Simulation summary

crystal & symmetry & functional & result \\
\hline
cubic FeGaIrMn & F-43m, No. 216 & r²SCAN + SOC & μ₀M_spin 1.47 T \\
rhombohedral La8Sb3SeTe4 & R-3m, No. 166 & r²SCAN+rVV10 & hyperbolic bandwidth 0.00 eV; mean interband ε″ (800–2500 nm) 2.8 \\
tetragonal InPr2Pt2 & P4/mbm, No. 127 & DFT (r2SCAN) & ε_2 at 3 eV excluding the intraband (Drude) term 15; ε_2 at 5 eV excluding the intraband (Drude) term 6.4 \\
orthorhombic ordered NiSb0.5As0.5 & Pbcm, No. 57 & DFT (r2SCAN) & density of electronic states at ε_F 0.46 per eV per atom \\
tetragonal GeMg5Pt4 & P4/mmm, No. 123 & DFT (r2SCAN) & N(E_F) including spin-orbit coupling 0.32 per eV per atom \\
monoclinic BaBi2Rh2 & P2_1/m, No. 11 & r²SCAN+rVV10 & N(E_F) including spin-orbit coupling 0.57 per eV per atom \\
cubic Mn4Zn9 & I-43m, No. 217 & DFT (r2SCAN) & atomic volume 14.3 Å³/atom \\
rhombohedral Cr2O8SrZn & R-3, No. 148 & DFT (r2SCAN) & convex hull distance ΔE_hull 55 meV per atom; cohesion energy 4.86 eV/atom; volumetric mass density 4.28 g cm⁻³ \\